Computed values

According to DFT (PBEsol), SrAl2Ge2 (P-3m1) (remark: doubtful) has a Drude plasma energy (in the basal plane) of 1.949 eV.
According to DFT (PBEsol), NiAs-type NiTe (P63/mmc) has a Drude plasma energy (in the basal plane) of 5.619 eV, a resistivity times mean free path, ρλ (mean over directions) of 7.996 10⁻¹⁶ Ω m², a resistivity times mean free path, ρλ (in the basal plane) of 9.499 10⁻¹⁶ Ω m² and a resistivity times mean free path, ρλ (along c) of 6.073 10⁻¹⁶ Ω m².
At the DFT (PBEsol) level, rhombohedral CaGa₂ (R3̄m) (remark: doubtful) shows a Drude plasma energy (in the basal plane) of 6.419 eV.
According to DFT (PBEsol), rhombohedral YSi₂ (R3̄m) (using the CaSi₂ cell parameters) (remark: doubtful) has a Drude plasma energy (in the basal plane) of 4.599 eV.
At the DFT (PBEsol) level, HfVGe2 (P4/mmm) (remark: not the ground state) shows a Drude plasma energy (in the basal plane) of 3.141 eV, a Drude plasma energy (along c) of 3.664 eV, a resistivity times mean free path, ρλ (mean over directions) of 14.29 10⁻¹⁶ Ω m², a resistivity times mean free path, ρλ (in the basal plane) of 15.76 10⁻¹⁶ Ω m², a resistivity times mean free path, ρλ (along c) of 12.04 10⁻¹⁶ Ω m² and a Poisson's ratio (Hill average) of 0.387.
According to DFT (PBEsol), SrGe4 (I4/mmm) has a Drude plasma energy (in the basal plane) of 7.614 eV, a Drude plasma energy (along c) of 2.975 eV, a resistivity times mean free path, ρλ (mean over directions) of 11.40 10⁻¹⁶ Ω m², a resistivity times mean free path, ρλ (in the basal plane) of 8.666 10⁻¹⁶ Ω m² and a resistivity times mean free path, ρλ (along c) of 30.90 10⁻¹⁶ Ω m².
According to DFT (PBEsol), trigonal CaAl₂Si₂ (P3̄m1) (remark: doubtful) has a Drude plasma energy (in the basal plane) of 2.622 eV.
According to DFT (PBEsol), tetragonal LaAlGe (I4₁md) (biaxially strained by +3.6% in the (001) plane) (remark: doubtful) has a Drude plasma energy (in the basal plane) of 2.060 eV and a Drude plasma energy (along c) of 1.536 eV.
At the DFT (PBE) level, fcc Ca (Fm-3m) (+2% biaxial strain in the (111) plane, other dimensions held) (remark: doubtful) shows a Drude plasma energy (in the basal plane) of 4.789 eV.
According to DFT (PBEsol), trigonal TiVCN (P3m1) has a Drude plasma energy (in the basal plane) of 4.168 eV, a Drude plasma energy (along c) of 2.204 eV, a resistivity times mean free path, ρλ (mean over directions) of 10.16 10⁻¹⁶ Ω m², a resistivity times mean free path, ρλ (in the basal plane) of 7.756 10⁻¹⁶ Ω m², a resistivity times mean free path, ρλ (along c) of 26.80 10⁻¹⁶ Ω m² and a Poisson's ratio (Hill average) of 0.274.
According to DFT (PBEsol), rhombohedral BaSi₂ (R3̄m) (remark: doubtful) has a Drude plasma energy (in the basal plane) of 2.777 eV.
According to DFT (PBEsol), β-LiAl (Fd3̄m) (uniaxial strain ε = +3% along [111]) (remark: doubtful) has a Drude plasma energy (in the basal plane) of 2.927 eV.
According to DFT (PBEsol), TiAl3-type TaGa₃ (remark: doubtful) has a Drude plasma energy (in the basal plane) of 2.721 eV.